Y5Cu2Al in I4/mcm by r2SCAN meta-GGA → volume 24.9 Å³ per atom
PbZrGeO5 in C2/c by r2SCAN meta-GGA → r2SCAN gap without the coupling 3.55 eV
F6 Li2 O3 Ta2 in P3_121, No. 152 by r2SCAN meta-GGA → volume 14.6 Å³ per atom
Eu1 Ge1 Ni1 in P2_1/c, No. 14 by r2SCAN meta-GGA → plasma frequency 1.89 eV, rms Fermi velocity 2.30 ×10⁵ m/s, resistivity times mean free path 36.1 ×10⁻¹⁶ Ω m², lowest plasma frequency 1.55 eV, highest plasma frequency 2.21 eV, resistivity times mean free path along best axis 28.9 ×10⁻¹⁶ Ω m²
Pd1 Rh1 Si1 in F-43m, No. 216 by r2SCAN meta-GGA → reflectance (450 nm) 45 %, reflectance (550 nm) 59 %, reflectance (633 nm) 58 %, reflectance (650 nm) 58 %
MoFe2 Laves phase in P63/mmc by r2SCAN meta-GGA → electrons per atom (filled shells, Mo 4d) 5.4, band centre from the Fermi level (filled shells, Mo 4d) -2.40 eV, electrons per atom (filled shells, Fe 3d) 6.7, band centre from the Fermi level (filled shells, Fe 3d) -2.79 eV
N1 Sc2 Sn1 in R-3m, No. 166 by r2SCAN meta-GGA → colour CIELAB (L*) 77, colour CIELAB (a*) -1, colour CIELAB (b*) 6, colour CIELAB (C*) 6
Ra2Cu2AmNbO8 in P4/mmm by r2SCAN meta-GGA → sizes of spin moments (with spin-orbit coupling, Cu) 0.38 μB, sizes of spin moments (with spin-orbit coupling, Am) 5.14 μB